First-principles data

Ca4Pd3Au (Pmm2) / r2SCAN / bulk modulus B0: 54 GPa
TiGeTe6 (C2/m, monoclinic) / r2SCAN+rVV10 / bulk modulus B0: 25 GPa
KLi3GeO4 (P-1) / r2SCAN / bulk modulus B0: 68 GPa
strontium cobalt oxide Sr3Co2O7 (I4/mmm, tetragonal) / r2SCAN+U / bulk modulus B0: 131 GPa
samarium copper antimonide Sm3Cu3Sb4 (I-43d, cubic) / r2SCAN / bulk modulus B0: 81 GPa
strontium iridium boride SrIr4B4 (P42/n, tetragonal) / r2SCAN / bulk modulus B0: 229 GPa
CoNiZn2 (I4/mmm) / r2SCAN / bulk modulus B0: 153 GPa
Fe-Co-Ni compound FeCoNi6 (P4/mmm, tetragonal) / r2SCAN / bulk modulus B0: 213 GPa
AuSrBaGeSi2 (Fmmm, orthorhombic) / r2SCAN / bulk modulus B0: 63 GPa
ThP (Fm-3m) / r2SCAN / bulk modulus B0: 117 GPa; vs measured: bulk modulus = 137 GPa
NbVFe (Imma) / r2SCAN / bulk modulus B0: 172 GPa
Y3Se2S2 (C2/m, monoclinic) / r2SCAN+rVV10 / bulk modulus B0: 60 GPa
Ca-Ru-Ga compound Ca3RuGa3 (C2/m, monoclinic) / r2SCAN / bulk modulus B0: 48 GPa
BaMo3(BO3)4 (C2) / r2SCAN+U / bulk modulus B0: 154 GPa
barium zinc zirconium selenide Ba2ZnZrSe5 (Cmc21, orthorhombic) / r2SCAN+rVV10 / bulk modulus B0: 45 GPa
Sc-Au-In compound Sc5Au4In (P4/mmm, tetragonal) / r2SCAN / bulk modulus B0: 103 GPa
La3IrPt2Sn3 (P-62m) / r2SCAN / bulk modulus B0: 105 GPa
phenakite (Be2SiO4) / r2SCAN / bulk modulus B0: 191 GPa; vs measured: bulk modulus = 201 GPa (phenakite, single crystal, isothermal, single-crystal XRD compression)
Y3Bi2S (P-3m1) / r2SCAN+rVV10 / bulk modulus B0: 70 GPa
ScHf2Si2 (P4/mbm) / r2SCAN / bulk modulus B0: 132 GPa
cesium thulium zinc telluride CsTmZnTe3 (Cmcm, orthorhombic) / r2SCAN+rVV10 / bulk modulus B0: 24 GPa
barium lanthanum indium sulfide BaLa2In2S7 (Pbam, orthorhombic) / r2SCAN / bulk modulus B0: 57 GPa
yttrium nickel boride YNiB4 (I4/mmm, tetragonal) / r2SCAN / bulk modulus B0: 196 GPa
iron nickel gold nitride Fe2NiAuN (P4/mmm, tetragonal) / r2SCAN / bulk modulus B0: 190 GPa